First-principles data

Task: estimate the RPBE//rev-vdW-DF2 result for the reaction SiCl3* → SiCl2* + Cl* on Ru(0001).
Answer: forward activation barrier from the adsorbed reactant 0.21 eV

Q: What does RPBE//rev-vdW-DF2 give for the reaction Mo((CH3)3CN)2(N(CH3)2)2* → Mo(CH3C(CH2)(CH3)N)((CH3)3CN)(N(CH3)2)2* + H* on Mo(110) precovered with 4.6 O per nm² (1.75 nm² cell) (remark: the reactant is unbound in this method, so this means little)?
A: The forward activation barrier from the adsorbed reactant is 1.34 eV.